Within DFT (PBEsol), Ta7Pd (Pm-3) is found to have a calculated band-gap energy of 0.00 eV.
Within DFT (PBEsol), AgCu7 (P-6m2) is found to have a volume per atom of 13.3 Å^3/atom.